- K3Se2Te2V (Fmm2): HSE06 calculated bandgap 1.51 eV
- Mn4O9Ta2 (P-3c1): r2SCAN+U magnetization M 0.00 μB per atom